With rVV10, we obtain for naphthalene (C₁₀H₈) (under an applied pressure of 0.5 GPa) (remark: without LO-TO splitting) a top optical phonon of 3117 cm-1.
Calculations on Cs₂MgSi [#63] with MACE-MPA-0 (machine-learned potential) (remark: without LO-TO splitting) yield a top optical phonon of 336 cm-1.
Calculations on Ge₂Pb₂SSe₃ [#65] with PET-OMat-S (machine-learned potential) (remark: without LO-TO splitting) yield a top optical phonon of 210 cm-1.
Calculations on HfPtNi2Al4 [R3m] with SevenNet-0 (machine-learned potential) (remark: without LO-TO splitting) yield a top optical phonon of 339 cm-1.
With DFT-LDA, we obtain for Mn4Co3Ni [P4/mmm] (remark: without LO-TO splitting) a top optical phonon of 320 cm-1.
With PET-OMAD-S (machine-learned potential), we obtain for Ga₄ScZr [#191] (remark: without LO-TO splitting) a top optical phonon of 257 cm-1.
Calculations on MnFe5Ni6 [Cmmm] with r2SCAN meta-GGA (remark: without LO-TO splitting) yield a top optical phonon of 301 cm-1.
With rVV10, we obtain for CoCr₂Ge [#123] (remark: without LO-TO splitting) a top optical phonon of 295 cm-1.
With DFT (PBEsol), we obtain for BaCa₃Se₄ [#65] (remark: without LO-TO splitting) a top optical phonon of 227 cm-1.
Calculations on GeNaP [#160] with DFT (PBEsol) (remark: without LO-TO splitting) yield a top optical phonon of 364 cm-1.
With MACE-MPA-0 (machine-learned potential), we obtain for N₂WZn [#186] (remark: without LO-TO splitting) a top optical phonon of 721 cm-1.
Calculations on FeMnZn₄ [#71] with MACE-MPA-0 (machine-learned potential) (remark: without LO-TO splitting) yield a top optical phonon of 225 cm-1.
Calculations on HfPt2S3Se3 [P3m1] with PET-MAD-S 1.6+D3(BJ) (machine-learned potential) (remark: without LO-TO splitting) yield a top optical phonon of 343 cm-1.
Calculations on Ag₅Ti₂ [#139] with PET-OMat-S (machine-learned potential) (remark: without LO-TO splitting) yield a top optical phonon of 284 cm-1.
With MACE-MPA-0 (machine-learned potential), we obtain for Cr₅MgS₈ [#216] (remark: without LO-TO splitting) a top optical phonon of 353 cm-1.
With DFT (PBEsol), we obtain for La₃MgO [#47] (remark: without LO-TO splitting) a top optical phonon of 321 cm-1.
Calculations on Hf2RuPdP2 [P-4m2] with PET-OMat-S (machine-learned potential) (remark: without LO-TO splitting) yield a top optical phonon of 295 cm-1.
Calculations on Ni5CuAl4 [P4/mmm] with PET-OMat-S (machine-learned potential) (remark: without LO-TO splitting) yield a top optical phonon of 353 cm-1.
With r2SCAN meta-GGA, we obtain for Cs2LiNF6 [Fm-3m] (at 9 GPa) (remark: without LO-TO splitting) a top optical phonon of 473 cm-1.
With MACE-MPA-0 (machine-learned potential), we obtain for Pb2NbO4 [I4/mmm] (remark: without LO-TO splitting) a top optical phonon of 461 cm-1.
With SG4, we obtain for Ga4Al2As3Bi3 [P3m1] (remark: without LO-TO splitting) a top optical phonon of 310 cm-1.
With PET-MAD-S 1.6 (machine-learned potential), we obtain for Cl₆IrKMg [#149] (remark: without LO-TO splitting) a top optical phonon of 317 cm-1.
With PET-OMat-S (machine-learned potential), we obtain for MgNa₂SnTe₄ [#82] (remark: doubtful: it relaxed to a cell whose proportions differ from the given one's by over 8%; without LO-TO splitting) a top optical phonon of 243 cm-1.
Calculations on CuPtRhTi [#47] with DFT (PBEsol) (remark: without LO-TO splitting) yield a top optical phonon of 236 cm-1.
With PET-OMat-S (machine-learned potential), we obtain for BaIrRhSi₂ [#119] (remark: without LO-TO splitting) a top optical phonon of 364 cm-1.
Calculations on CBr2OS [P21/c] with HSE06+D3(BJ) (remark: without LO-TO splitting) yield a top optical phonon of 1867 cm-1.
Calculations on Ag₄Pd₃Sr₂ [#69] with DFT (PBEsol) (remark: without LO-TO splitting) yield a top optical phonon of 230 cm-1.
With PET-OMAD-S (machine-learned potential), we obtain for AsCaCu [#187] (remark: without LO-TO splitting) a top optical phonon of 239 cm-1.
With DFT (PBEsol), we obtain for Pb₄Sc₂Y [#71] (remark: without LO-TO splitting) a top optical phonon of 232 cm-1.
With SevenNet-l3i5 (machine-learned potential), we obtain for BrCl₂Li₂Rb [#71] (remark: without LO-TO splitting) a top optical phonon of 321 cm-1.
With MACE-MPA-0 (machine-learned potential), we obtain for FeGaMnW [#216] (remark: without LO-TO splitting) a top optical phonon of 253 cm-1.
With PET-OMat-S (machine-learned potential), we obtain for B₄Lu₂Pd₅ [#69] (remark: without LO-TO splitting) a top optical phonon of 742 cm-1.